Q: What does HSE06 on r2SCAN geometries give for an O atom (bonded to 3 In at 2.04 to 2.11 Å) (the lower in coupling of 2 such) in amorphous form of In2O3 (defect-free, melt-quenched sample 7) (remark: such values missed their lab check; a learned potential made the glass)?
A: The electric quadrupole coupling constant C_Q of the O-17 nucleus is 5.36 MHz.

Q: What does r2SCAN give for an O atom (bonded to 3 Ga; 2.36 Å from the defect) at an O vacancy (charge +2; the missing O was bonded to 3 Ga; nearest metals Ga at 2.1 Å, Ga at 2.2 Å, Ga at 3.0 Å, Ga at 3.1 Å and Ga at 3.3 Å) in amorphous Ga2O3 (remark: such values missed their lab check; a learned potential made the glass)?
A: The electric quadrupole coupling constant C_Q of the O-17 nucleus is 5.76 MHz and the quadrupolar asymmetry parameter ηQ is 0.15.

Task: estimate the LAK on r2SCAN geometries result for an O atom (bonded to 1 In and 2 Zn; 3.45 Å from the defect) at interstitial H (charge +1; as a hydroxyl; nearest metals In at 2.4 Å, Zn at 2.4 Å, In at 2.7 Å, Zn at 2.7 Å and In at 2.7 Å) in amorphous In-Zn oxide (In:Zn = 1:1) (remark: such values missed their lab check; a learned potential made the glass).
Answer: electric quadrupole coupling constant C_Q of the O-17 nucleus -3.97 MHz

Q: What does LAK on r2SCAN geometries give for an O atom (bonded to 3 Ga; 3.81 Å from the defect) at interstitial H (charge +1; as a hydroxyl; nearest metals Ga at 2.4 Å, Ga at 2.4 Å, Zn at 2.6 Å, Zn at 2.7 Å and In at 2.8 Å) in amorphous In-Ga-Zn oxide (In:Ga:Zn = 1:2:1) (remark: such values missed their lab check; a learned potential made the glass)?
A: The electric quadrupole coupling constant C_Q of the O-17 nucleus is 5.70 MHz.